Calculated properties

- monoclinic HfO₂ (1̄11) slab, initially bare and then modified by exchanging O for 2 F (3.1 per nm²), recoil ejection of Hf from the surface, outward normal kick, Hf site with 4 Hf-O and 3 Hf-F bonds to the surface, 1.78 Å down from the uppermost atom, 1.31 nm² surface cell at 0 K: r2SCAN molecular dynamics (remark: not checked against measurements) outward translational energy of desorbed HfF₂O (estimated, 23.71 eV recoil) 0.28 eV, outward translational energy of desorbed HfF₂O (estimated, 28.75 eV recoil) 6.26 eV, outward translational energy of desorbed HfF₂O (estimated, 36.85 eV recoil) 15.01 eV